DFT results

compound; symmetry; functional; largest clamped Pockels coefficient r [pm/V]; clamped n³r in the best direction [pm/V]; largest clamped n³r over the permittivity along the field [pm/V]
hexagonal potassium strontium carbonate fluoride; P-6m2; at 0 K, r2SCAN; 4.88; 17.6; 1.34